Simulation summary

Hf2Ru5B2As (space group P4/mbm)
functional: r²SCAN
abs(CQ) for B: 0.170 MHz
highest zero-field quadrupole resonance frequency of the B nuclei: 0.087 MHz
Vzz(As): 8.03 ×10²¹ V/m²
EFG asymmetry parameter η at the As site: 0.00
abs(CQ) for As: 60.4 MHz
highest zero-field quadrupole resonance frequency of the As nuclei: 30.2 MHz

LiAcOS (space group P4/nmm)
functional: r²SCAN
abs(CQ) for S: 1.48 MHz
highest zero-field quadrupole resonance frequency of the S nuclei: 0.741 MHz

Ba2MnSi2O7Cl (space group P4bm)
functional: r2SCAN+U
abs(CQ) for Mn: 22.8 MHz
highest zero-field quadrupole resonance frequency of the Mn nuclei: 6.85 MHz
Vzz(Si): -3.29 ×10²¹ V/m²
EFG asymmetry parameter η at the Si site: 0.76
Vzz(Cl): 5.99 ×10²¹ V/m²
EFG asymmetry parameter η at the Cl site: 0.00

La2Pd5Zn (space group I4mm)
functional: r²SCAN
abs(CQ) for Zn: 20.3 MHz
highest zero-field quadrupole resonance frequency of the Zn nuclei: 6.10 MHz

BaPdGa (space group Pbcm)
functional: r²SCAN
abs(CQ) for Pd: 161 MHz
highest zero-field quadrupole resonance frequency of the Pd nuclei: 47.6 MHz
Vzz(Ga): -6.26 ×10²¹ V/m²
EFG asymmetry parameter η at the Ga site: 0.47
abs(CQ) for Ga: 25.9 MHz
highest zero-field quadrupole resonance frequency of the Ga nuclei: 13.4 MHz

NbI2Br2 (space group Immm)
functional: r2SCAN+rVV10
abs(CQ) for Br: 89.0 MHz
highest zero-field quadrupole resonance frequency of the Br nuclei: 44.9 MHz

Ti2MnPd9 (space group P4/mmm)
functional: r²SCAN
abs(CQ) for Mn: 5.75 MHz
highest zero-field quadrupole resonance frequency of the Mn nuclei: 1.73 MHz

Li5Ni3N3 (space group P-62m)
functional: r²SCAN
abs(CQ) for N: 2.03 MHz
highest zero-field quadrupole resonance frequency of the N nuclei: 1.69 MHz

NaVF3 (space group Pnma)
functional: r2SCAN+U
abs(CQ) for V: 0.488 MHz
highest zero-field quadrupole resonance frequency of the V nuclei: 0.104 MHz

BaCaSn2Cl8 (space group P-1)
functional: r2SCAN+rVV10
abs(CQ) for Ca: 1.18 MHz
highest zero-field quadrupole resonance frequency of the Ca nuclei: 0.249 MHz
Vzz(Sn): -9.25 ×10²¹ V/m²
EFG asymmetry parameter η at the Sn site: 0.26

ScZr2Ti (space group Pmmn)
functional: r²SCAN
abs(CQ) for Ti: 8.81 MHz
highest zero-field quadrupole resonance frequency of the Ti nuclei: 1.89 MHz

Ba2PtIn6 (space group P-3m1)
functional: r²SCAN
abs(CQ) for In: 219 MHz
highest zero-field quadrupole resonance frequency of the In nuclei: 36.4 MHz

NbNiP2 (space group P63/mmc)
functional: r²SCAN
abs(CQ) for Ni: 5.06 MHz
highest zero-field quadrupole resonance frequency of the Ni nuclei: 2.53 MHz
Vzz(P): 1.39 ×10²¹ V/m²
EFG asymmetry parameter η at the P site: 0.00

CaCu2In2 (space group C2/m)
functional: r²SCAN
abs(CQ) for Cu: 23.0 MHz
highest zero-field quadrupole resonance frequency of the Cu nuclei: 11.5 MHz
Vzz(In): -14.6 ×10²¹ V/m²
EFG asymmetry parameter η at the In site: 0.25
abs(CQ) for In: 273 MHz
highest zero-field quadrupole resonance frequency of the In nuclei: 45.2 MHz

Nb2Cr3Mn (space group P63/mmc)
functional: r²SCAN
abs(CQ) for Cr: 3.47 MHz
highest zero-field quadrupole resonance frequency of the Cr nuclei: 1.83 MHz
Vzz(Mn): -2.48 ×10²¹ V/m²
EFG asymmetry parameter η at the Mn site: 0.14
abs(CQ) for Mn: 19.8 MHz
highest zero-field quadrupole resonance frequency of the Mn nuclei: 5.91 MHz

Ba2CoF6 (space group Cmce)
functional: r2SCAN+U
abs(CQ) for Co: 94.4 MHz
highest zero-field quadrupole resonance frequency of the Co nuclei: 18.5 MHz

BiNbO4 (space group Pnna)
functional: r²SCAN
abs(CQ) for Nb: 22.1 MHz
highest zero-field quadrupole resonance frequency of the Nb nuclei: 3.36 MHz

Ca2Ni2Ga3 (space group C2/m)
functional: r²SCAN
abs(CQ) for Ni: 11.6 MHz
highest zero-field quadrupole resonance frequency of the Ni nuclei: 6.60 MHz

Ca2PdH6 (space group I4/mmm)
functional: r²SCAN
abs(CQ) for Pd: 133 MHz
highest zero-field quadrupole resonance frequency of the Pd nuclei: 39.9 MHz

CaCuP2O7 (space group P21/c)
functional: r²SCAN
abs(CQ) for Cu: 92.2 MHz
highest zero-field quadrupole resonance frequency of the Cu nuclei: 46.1 MHz

LaNiAuSn2 (space group P4/nmm)
functional: r²SCAN
abs(CQ) for Ni: 4.89 MHz
highest zero-field quadrupole resonance frequency of the Ni nuclei: 2.45 MHz

Ba2Cu2RhF12 (space group P-1)
functional: r2SCAN+U
abs(CQ) for Cu: 98.9 MHz
highest zero-field quadrupole resonance frequency of the Cu nuclei: 56.0 MHz
Vzz(Rh): -18.9 ×10²¹ V/m²
EFG asymmetry parameter η at the Rh site: 0.15

C4H7CuNO5 (space group P21/c)
functional: r2SCAN+rVV10
abs(CQ) for Cu: 70.6 MHz
highest zero-field quadrupole resonance frequency of the Cu nuclei: 36.1 MHz

Cu(NO3)2 (space group P-1)
functional: r2SCAN+U+rVV10
abs(CQ) for N: 0.527 MHz
highest zero-field quadrupole resonance frequency of the N nuclei: 0.496 MHz